compound	symmetry	system	functional	remark	result
Mo2V2S5Se3	P1	-	r²SCAN+D3(BJ)	doubtful: a missing or small moment may come from starting with too little spin, or none	density of states within about 0.4 eV of the Fermi level 0.529 states/eV per atom
Ba<sub>2</sub>Zn<sub>2</sub>PAsO(010) surface	Cm	thickness t = 4.0 Å	r2SCAN	-	ionization energy 3.32 eV
Hf<sub>2</sub>RhZn	-	(110)-cut slab, around 9 angstroms thick, outermost rhodium swapped out for iridium	optB88-vdW	-	density of states within about 0.2 eV of the Fermi level 0.774 states/eV per atom
Cs<sub>2</sub>PdTeO<sub>6</sub>	P-3m1	neutral Kr<sub>i</sub>, 30-site supercell	HLE17	-	calculated widest gap near the Fermi level 2.095 eV; calculated gap between filled and empty levels 2.095 eV
Sm2OS2	P21/c	(010) surface, 3.5 Å film	PBEsol	-	surface energy 0.66 J/m2
MgHgZn2S4	Cm	-	r²SCANh+SOC	-	calculated band gap 2.46 eV
Nb4C2SiSn	P-6m2	neutral Si-on-Sn antisite, 32-atom cell, from the pure elements	r²SCAN+SOC	-	defect formation energy 0.03 eV
Ta<sub>2</sub>W	-	(001)-cut slab, around 10 angstroms thick, outermost tantalum swapped out for vanadium	HSEsol	doubtful	work function 3.49 eV
Ta<sub>2</sub>Pd(100) surface	Fmmm	thickness t = 12.7 Å	MS0	-	work function 3.93 eV
CsAuC<sub>2</sub>(110) surface	P4/mmm	thickness t = 13.4 Å	optB88-vdW	-	calculated smallest direct gap 1.792 eV
WC-type ZrSe(11-20) surface	P-6m2	thickness t = 21.2 Å	HSE06	-	electron affinity 3.21 eV
Cd2Zn2SeTe3	P3m1	Sb substituting for Te (site 2 of 3), 1 in 12	PBEsol	-	substitution energy 1.32 eV